DFT results

We ran r2SCAN+rVV10//rev-vdW-DF2 on an adlayer of NH2 on Ni(111) (0.85 nm² cell) (remark: not checked against measurements) and found that its ΔE_f per adsorbate at 9.4 nm^-2 vs. NH3(g) and H2(g), mean is -0.48 eV.
We ran r2SCAN+rVV10//rev-vdW-DF2 on an adlayer of IrCp on Ir(111) (1.03 nm² cell) (remark: not checked against measurements) and found that its mean energy of formation per adsorbate from Ir(s), CH4(g) and H2(g) at 1.0 per nm² is 5.41 eV, its mean energy of formation per adsorbate from Ir(s), CH4(g) and H2(g) at 1.9 per nm² is 5.59 eV, its mean energy of formation per adsorbate from Ir(s), CH4(g) and H2(g) at 2.9 per nm² is 5.68 eV and its mean energy of formation per adsorbate from Ir(s), CH4(g) and H2(g) at 3.9 per nm² is 5.81 eV.
We ran RPBE//rev-vdW-DF2 on an adlayer of NH on Mo(321) (1.11 nm² cell) (remark: the surface itself rearranges; a forced packing, past saturation) and found that its ΔE_f per adsorbate at 21.6 nm^-2 vs. NH3(g) and H2(g), mean is 0.58 eV.
We ran rev-vdW-DF2 on Al adatom layer on the (0001) face of ruthenium (1.02 nm² cell) (remark: not checked against measurements) and found that its average formation energy per adsorbed species at 1.0 per square nanometre, referred to solid aluminum is -0.83 eV, its average formation energy per adsorbed species at 9.8 per square nanometre, referred to solid aluminum is -1.15 eV, its average formation energy per adsorbed species at 11.8 per square nanometre, referred to solid aluminum is -1.15 eV, its average formation energy per adsorbed species at 13.8 per square nanometre, referred to solid aluminum is -1.09 eV and its average formation energy per adsorbed species at 15.7 per square nanometre, referred to solid aluminum is -0.99 eV.
When an adlayer of atomic N on Co/Si-terminated CoSi2(110) (1.21 nm² cell) is calculated with rev-vdW-DF2 (remark: not checked against measurements), the adlayer formation energy per adsorbate at 0.8/nm², with gas-phase N2 as the reference state is -0.35 eV.
When an adlayer of NiCp on Ni/Si-terminated NiSi(111) (1.16 nm² cell) is calculated with optB88-vdW//rev-vdW-DF2 (remark: not checked against measurements; a forced packing, past saturation), the mean energy of formation per adsorbate from Ni(s), CH4(g) and H2(g) at 5.2 per nm² is 5.42 eV.
When an adlayer of acac on Rh(111) (1.01 nm² cell, acac: acetylacetonate) is calculated with r2SCAN+rVV10//rev-vdW-DF2 (remark: not checked against measurements; the slab's lower magnetic state isn't used), the average formation energy per adsorbate at a coverage of 1.0 nm⁻², relative to gas-phase CH4, H2O and H2 is 4.42 eV, the average formation energy per adsorbate at a coverage of 2.0 nm⁻², relative to gas-phase CH4, H2O and H2 is 4.32 eV, the average formation energy per adsorbate at a coverage of 3.0 nm⁻², relative to gas-phase CH4, H2O and H2 is 4.69 eV, the average formation energy per adsorbate at a coverage of 4.0 nm⁻², relative to gas-phase CH4, H2O and H2 is 5.19 eV and the average formation energy per adsorbate at a coverage of 5.0 nm⁻², relative to gas-phase CH4, H2O and H2 is 5.56 eV.
When OH adlayer/TiSi(210) (Si-terminated, b < c < a) (0.97 nm² cell) is calculated with rev-vdW-DF2 (remark: not checked against measurements; at best metastable in rev-vdW-DF2), the ΔE_f per adsorbate at 8.2 nm^-2 vs. H2O(g) and H2(g), mean is -0.93 eV and the ΔE_f per adsorbate at 10.3 nm^-2 vs. H2O(g) and H2(g), mean is -0.89 eV.
When surface-bound CH3C on the mixed Al/Ir-terminated (110) plane of IrAl (1.02 nm² cell) is calculated with optB88-vdW//rev-vdW-DF2 (remark: not checked against measurements; at best metastable in rev-vdW-DF2; a forced packing, past saturation; lies above a mixture of thinner and denser layers in rev-vdW-DF2), the ΔE_f per adsorbate at 10.8 nm^-2 vs. CH4(g) and H2(g), mean is 2.91 eV.
We ran rev-vdW-DF2 on an adlayer of atomic Sc on Sc/Si-terminated ScSi(010) (axes c < a < b) (1.16 nm² cell) (remark: not checked against measurements; lies above a mixture of thinner and denser layers in rev-vdW-DF2) and found that its average formation energy per adsorbed species at 3.4 per square nanometre, referred to solid scandium is 0.64 eV and its average formation energy per adsorbed species at 8.6 per square nanometre, referred to solid scandium is 0.27 eV.
When an adlayer of SiCl on Si-terminated C54-TiSi2(111) (1.36 nm² cell) is calculated with r2SCAN+rVV10//rev-vdW-DF2 (remark: not checked against measurements; the surface itself rearranges; at best metastable in rev-vdW-DF2), the average formation energy per adsorbate at a coverage of 5.9 nm⁻², relative to gas-phase SiH4, HCl and H2 is -1.21 eV and the average formation energy per adsorbate at a coverage of 11.0 nm⁻², relative to gas-phase SiH4, HCl and H2 is -0.78 eV.
When an overlayer of Br atoms on the mixed Mo/Si termination of tetragonal MoSi2(110) (1.25 nm² cell) is calculated with rev-vdW-DF2 (remark: not checked against measurements; the surface itself rearranges), the adlayer formation energy per adsorbate at 8.8/nm², with gas-phase Br2 as the reference state is -1.56 eV, the adlayer formation energy per adsorbate at 9.6/nm², with gas-phase Br2 as the reference state is -1.50 eV and the adlayer formation energy per adsorbate at 10.4/nm², with gas-phase Br2 as the reference state is -1.35 eV.
When CH/TaSi2(10-12) adlayer system with Si termination (1.53 nm² cell) is calculated with r2SCAN+rVV10//rev-vdW-DF2 (remark: not checked against measurements), the ΔE_f per adsorbate at 0.7 nm^-2 vs. CH4(g) and H2(g), mean is 0.77 eV, the ΔE_f per adsorbate at 2.0 nm^-2 vs. CH4(g) and H2(g), mean is 0.79 eV, the ΔE_f per adsorbate at 3.9 nm^-2 vs. CH4(g) and H2(g), mean is 0.93 eV and the ΔE_f per adsorbate at 5.9 nm^-2 vs. CH4(g) and H2(g), mean is 1.09 eV.
We ran RPBE//rev-vdW-DF2 on CHC-covered Si-terminated ZrSi2(021) (c < a < b setting) (0.92 nm² cell) (remark: not checked against measurements; the surface itself rearranges) and found that its ΔE_f per adsorbate at 9.8 nm^-2 vs. CH4(g) and H2(g), mean is 3.87 eV and its ΔE_f per adsorbate at 12.0 nm^-2 vs. CH4(g) and H2(g), mean is 4.13 eV.
When an adlayer of iPr-amd on Cu(111) (1.41 nm² cell, iPr-amd: N,N'-diisopropylacetamidinate) is calculated with rev-vdW-DF2 (remark: not checked against measurements; the surface itself rearranges; at best metastable in rev-vdW-DF2; a forced packing, past saturation), the average formation energy per adsorbate at a coverage of 2.8 nm⁻², relative to gas-phase CH4, NH3 and H2 is 8.41 eV.
We ran RPBE//rev-vdW-DF2 on an adlayer of OH on Si-terminated Mo5Si3(110) (1.01 nm² cell) (remark: not checked against measurements; at best metastable in rev-vdW-DF2) and found that its ΔE_f per adsorbate at 15.9 nm^-2 vs. H2O(g) and H2(g), mean is -0.18 eV.